Simulation summary

At the DFT (LDA) level, the neutral point defect V_Cd (site 2 of 4) in Cd5Hg3Te8 (P-4) (32 atoms per supercell) shows a theoretical gap between filled and empty levels of 0.000 eV.